First-principles data

Formula & Symmetry & Functional & Result \\
\hline
PdAuO2 & P63/mmc & HSE06 hybrid DFT & largest unsigned sphere-projected magnetic moment among palladium sites 0.71 μ_B \\
trigonal KNaNbBr$_{6}$ & P$\bar{3}$1c & HSE06 hybrid DFT & largest unsigned sphere-projected magnetic moment among niobium sites 0.70 μ_B \\
monoclinic NiHfON & P2$_{1}$/m & HSE06 hybrid DFT & largest unsigned sphere-projected magnetic moment among nickel sites 0.74 μ_B \\
rhombohedral NiZrF$_{6}$ & R$\bar{3}$ & HSE06 hybrid DFT & largest unsigned sphere-projected magnetic moment among nickel sites 1.78 μ_B \\
CaMg14CoO16 & P4/mmm & HSE06 hybrid DFT & largest unsigned sphere-projected magnetic moment among cobalt sites 2.62 μ_B \\
monoclinic FeGaCl$_{5}$ & C2/c & HSE06 hybrid DFT & largest unsigned sphere-projected magnetic moment among iron sites 3.57 μ_B \\
orthorhombic Ba$_{2}$AgF$_{8}$ & Immm & HSE06 hybrid DFT & largest unsigned sphere-projected magnetic moment among fluorine sites 0.48 μ_B \\
K2WBr6 & No. 87 & HSE06 hybrid DFT & largest unsigned sphere-projected magnetic moment among tungsten sites 1.34 μ_B \\